DFT results

According to HSE06, cubic CrSn<sub>4</sub> (Im-3m) (on the lattice of CrAl4) has a softest optical mode frequency at q = 0 (negative if unstable) of -76.34 cm⁻¹. According to HSE06, orthorhombic Ba<sub>2</sub>Sr<sub>3</sub>Pd (Immm) (-0.8% biaxial strain in the (001) plane) has a softest optical mode frequency at q = 0 (negative if unstable) of 31.00 cm⁻¹. At the PBEsol level, tetragonal K<sub>2</sub>PtF<sub>4</sub>Cl<sub>2</sub> (I4/mmm) shows a softest optical mode frequency at q = 0 (negative if unstable) of -77.52 cm⁻¹, an average high-frequency dielectric constant of 2.770, a direction-averaged n(0) of 1.665 and a signed birefringence (n<sub>ε</sub> − n<sub>ω</sub>) of 0.192. At the PBEsol level, tetragonal Ni<sub>5</sub>GaAs (P4/mmm) shows a softest optical mode frequency at q = 0 (negative if unstable) of 143.8 cm⁻¹, a ρ<sub>ab</sub> (phonon-limited, 300 K) of 15.16 μΩ·cm, a phonon resistivity ρ<sub>ph</sub> parallel to c at T = 300 K of 10.18 μΩ·cm, an electron-phonon coupling constant λ of 0.077 and an electron mean free path at 300 K of 25.86 nm. According to MACE-MPA-0 (machine-learned potential), AgPbF6 (P-1) has a softest optical mode frequency at q = 0 (negative if unstable) of 73.71 cm⁻¹. At the HSE06 level, KInS (Pnma) shows a softest optical mode frequency at q = 0 (negative if unstable) of -130.7 cm⁻¹. At the LDA level, Mg6TiO8 (Fm-3m) (-0.75% uniaxial strain along [001]) shows a softest optical mode frequency at q = 0 (negative if unstable) of 197.2 cm⁻¹. According to PBEsol, trigonal Mg<sub>6</sub>IrAg<sub>2</sub> (P-3m1) has a softest optical mode frequency at q = 0 (negative if unstable) of 56.39 cm⁻¹, a ρ<sub>ab</sub> (phonon-limited, 300 K) of 8.773 μΩ·cm, a phonon resistivity ρ<sub>ph</sub> parallel to c at T = 300 K of 10.77 μΩ·cm, an electron-phonon coupling constant λ of 0.319 and an electron mean free path at 300 K of 13.35 nm.